Simulation summary

r²SCAN predicts that ScMn6Ge6 (P6/mmm) has an average Bader volume per Sc atom of 10.9 Å^3, an average Bader volume per Mn atom of 11.6 Å^3 and an average Bader volume per Ge atom of 17.3 Å^3.

r²SCAN gives Sc3Ru2Zn (#164) an average Bader volume per Sc atom of 10.6 Å^3, an average Bader volume per Ru atom of 25.0 Å^3 and an average Bader volume per Zn atom of 19.3 Å^3.